Computed values

PET-MAD-S 1.6 (machine-learned potential) predicts that BeCsI₅Mg in P1, triclinic has an isotropic shear modulus μ (Hill approximation) of 4.78 GPa, an E_VRH of 12.02 GPa, a Hill-averaged Poisson ratio of 0.258, a longitudinal wave speed cL in a polycrystal of 1.920 km s⁻¹, a S-wave velocity of the polycrystalline material of 1.096 km s⁻¹ and an elastic-constant Debye temperature TD of 104.5 K.

PBEsol gives stannite Cu2HgGeTe4 in I-42m an isotropic shear modulus μ (Hill approximation) of 21.09 GPa, an E_VRH of 55.99 GPa, an elastic modulus C11 of 72.51 GPa, an elastic modulus C12 of 45.47 GPa, an elastic modulus C13 of 45.36 GPa and an elastic modulus C33 of 68.97 GPa.

PET-OMAD-S (machine-learned potential) gives Al₃MgRu₂ in P4/mmm, tetragonal an isotropic shear modulus μ (Hill approximation) of 84.66 GPa, an E_VRH of 208.7 GPa, an elastic modulus C11 of 248.9 GPa, an elastic modulus C12 of 92.05 GPa, an elastic modulus C13 of 88.79 GPa and an elastic modulus C33 of 160.2 GPa.

MACE-MPA-0 (machine-learned potential) gives Ba₂F₂Nb₂OSe₂ in I4/mmm, tetragonal an isotropic shear modulus μ (Hill approximation) of 29.13 GPa, an E_VRH of 77.89 GPa, an elastic modulus C11 of 158.2 GPa, an elastic modulus C12 of 69.37 GPa, an elastic modulus C13 of 50.04 GPa and an elastic modulus C33 of 93.42 GPa.

MACE-MPA-0 (machine-learned potential) predicts that CaS₂ (calcium disulfide) in C2/c, monoclinic has an isotropic shear modulus μ (Hill approximation) of 21.58 GPa, an E_VRH of 56.18 GPa, a Hill-averaged Poisson ratio of 0.302, a longitudinal wave speed cL in a polycrystal of 5.468 km s⁻¹, a S-wave velocity of the polycrystalline material of 2.913 km s⁻¹ and an elastic-constant Debye temperature TD of 342.3 K.

SevenNet-l3i5 (machine-learned potential) gives PbTa₂O₆ (lead metatantalate) in C2/m, monoclinic an isotropic shear modulus μ (Hill approximation) of 43.41 GPa, an E_VRH of 112.7 GPa, a maximum zone-centre vibrational frequency of the computational cell of 814.8 cm-1, a Hill-averaged Poisson ratio of 0.298, a longitudinal wave speed cL in a polycrystal of 4.336 km s⁻¹ and a S-wave velocity of the polycrystalline material of 2.326 km s⁻¹.

r2SCAN predicts that IrNbPb in F4̄3m, cubic has an isotropic shear modulus μ (Hill approximation) of 60.41 GPa, an E_VRH of 162.3 GPa, an elastic modulus C11 of 254.6 GPa, an elastic modulus C12 of 132.3 GPa and an elastic modulus C44 of 59.94 GPa.

PBEsol predicts that Ca4TeSF4 in C2/m has an isotropic shear modulus μ (Hill approximation) of 27.54 GPa, an E_VRH of 68.39 GPa, a Hill-averaged Poisson ratio of 0.242, a longitudinal wave speed cL in a polycrystal of 4.853 km s⁻¹ and a S-wave velocity of the polycrystalline material of 2.833 km s⁻¹.

LDA gives CaF₆W in Fm3̄m, cubic an isotropic shear modulus μ (Hill approximation) of 23.56 GPa, an E_VRH of 64.28 GPa, an elastic modulus C11 of 216.3 GPa, an elastic modulus C12 of 10.45 GPa, an elastic modulus C44 of 2.66 GPa and a Hill-averaged Poisson ratio of 0.364.

PBEsol predicts that ordered Sr₀.₅Ca₁.₅NBr in Pm, monoclinic has an isotropic shear modulus μ (Hill approximation) of 35.48 GPa, an E_VRH of 88.24 GPa, a maximum zone-centre vibrational frequency of the computational cell of 438.6 cm-1, a Sr₂NBr–Ca₂NBr mixing energy (R3̄m endmembers as reference) of 12.24 meV/atom, a Hill-averaged Poisson ratio of 0.243 and a longitudinal wave speed cL in a polycrystal of 5.161 km s⁻¹.

PBEsol predicts that Ag₂LiSbTe₄ in I4̄2m, tetragonal has an isotropic shear modulus μ (Hill approximation) of 8.42 GPa, an E_VRH of 23.24 GPa, an elastic modulus C11 of 37.68 GPa, an elastic modulus C12 of 27.78 GPa, an elastic modulus C13 of 29.71 GPa and an elastic modulus C33 of 42.58 GPa.

PET-OMat-S (machine-learned potential) gives AlNi₂Sr in R3̄m, rhombohedral an isotropic shear modulus μ (Hill approximation) of 28.23 GPa, an E_VRH of 73.18 GPa, an elastic modulus C11 of 135.9 GPa, an elastic modulus C12 of 58.79 GPa, an elastic modulus C13 of 22.22 GPa and an elastic modulus C33 of 86.98 GPa.

SevenNet-l3i5 (machine-learned potential) gives CCuTi₂ in P6₃/mmc, hexagonal an isotropic shear modulus μ (Hill approximation) of 63.52 GPa, an E_VRH of 164.1 GPa, an elastic modulus C11 of 245.1 GPa, an elastic modulus C12 of 96.05 GPa, an elastic modulus C13 of 95.75 GPa and an elastic modulus C33 of 150.8 GPa.

PET-OMAD-S (machine-learned potential) predicts that BiAlS3 in P21/m has an isotropic shear modulus μ (Hill approximation) of 17.41 GPa, an E_VRH of 45.47 GPa, a Hill-averaged Poisson ratio of 0.306, a longitudinal wave speed cL in a polycrystal of 3.596 km s⁻¹, a S-wave velocity of the polycrystalline material of 1.902 km s⁻¹ and an elastic-constant Debye temperature TD of 222.8 K.

PET-OMAD-S+D3(BJ) (machine-learned potential) predicts that AsCa₂PS₆ in R3, rhombohedral has an isotropic shear modulus μ (Hill approximation) of 16.77 GPa, an E_VRH of 42.65 GPa, a maximum zone-centre vibrational frequency of the computational cell of 572.4 cm-1, a CaPS₃–CaAsS₃ mixing energy (R3̄ endmembers as reference) of 3.482 meV/atom and a Hill-averaged Poisson ratio of 0.272.

PET-OMat-S (machine-learned potential) gives CaGe₂PdRh in I4̄m2, tetragonal an isotropic shear modulus μ (Hill approximation) of 32.14 GPa, an E_VRH of 86.01 GPa, an elastic modulus C11 of 124.3 GPa, an elastic modulus C12 of 53.06 GPa, an elastic modulus C13 of 78.34 GPa and an elastic modulus C33 of 141.4 GPa.